Computed values

formula & space group & functional & result \\
\hline
AgBiP2S6 & P-1 & r2SCAN+D4 & density ρ 4.30 g/cm3; decomposition energy (negative if stable) -25 meV per atom \\
NaAgBiO$_3$ & Pnn2 & r2SCAN & magnetization M 0.00 μB/atom \\
LiBaTaSe$_4$ & I222 & r2SCANh & volume 30.4 Å3/atom \\
Ta3MoNi2 & Fmm2 & r2SCAN & volume 15.1 Å3/atom \\